Calculated properties

C22H24CdCl2N8O2S2 (space group P-1) was studied in r2SCAN+rVV10, where its nearest neighbours (Cd–N) equals 2.33 Å.